At the GGA-PBEsol level, ZrRu6Si4 (P-6m2) shows an E_form of -0.60 eV/atom.

At the r²SCAN level, Ta₁₀NiIr (P1̄, no. 2) shows an E_form of -0.17 eV/atom.

According to optB88-vdW, NbW₂S₄ (C2/m, no. 12) (remark: doubtful: it includes the strain energy of another functional's geometry) has an E_form of -0.78 eV/atom.

At the MACE-MPA-0 (machine-learned potential) level, Y₂SbSe (P4/mmm, no. 123) shows an E_form of -1.47 eV/atom.

According to OFR2, ZnAg₃ (Pm3̄m, no. 221) has an E_form of -0.02 eV/atom.

According to LDA, As2OSe2 (C2/m) has an E_form of -0.43 eV/atom.

According to optB86b-vdW, AuCu₄In₂Sn (Pmm2, no. 25) (remark: doubtful: it includes the strain energy of another functional's geometry) has an E_form of 0.05 eV/atom.

According to HSE06, SrNa₂SiS₃Se (Cm, no. 8) has an E_form of -1.38 eV/atom.

At the HSE06 level, Ag4Au4Se3S (Cm) shows an E_form of -0.14 eV/atom.

According to LDA, CaTi₂Ir₃ (P4/mmm, no. 123) (remark: doubtful: it includes the strain energy of another functional's geometry) has an E_form of -0.75 eV/atom.

According to GGA-PBEsol, Cu₂CdTiSTe₃ (Cm, no. 8) has an E_form of -0.35 eV/atom.

According to PET-OMAD-S (machine-learned potential), Mg2Zn2Se3Te (R3m) has an E_form of -0.86 eV/atom.

At the GGA-PBEsol level, CaPdCu₄ (F4̄3m, no. 216) shows an E_form of -0.20 eV/atom.

According to optB88-vdW, BaAl2S4 (I422) has an E_form of -1.77 eV/atom.

According to GGA-PBEsol, AgCuAl₂O₄ (P6̄m2, no. 187) has an E_form of -2.11 eV/atom.

According to GGA-PBEsol, MoSiC₂ (R3m, no. 160) has an E_form of 0.28 eV/atom.